Calculated properties

XeF₂ on hydroxylated bixbyite Y₂O₃(111) with 3.1 bridging OH per nm², non-dissociative adsorption, θ = 0.52 nm⁻² / r²SCAN+rVV10 (remark: at best metastable, as a reacted form is lower in r2SCAN+rVV10) / shortest Xe-Y bond length between adsorbate and surface 3.44 Å / shortest F-Y bond length between adsorbate and surface 2.45 Å / largest Xe-F bond length change upon adsorption 0.075 Å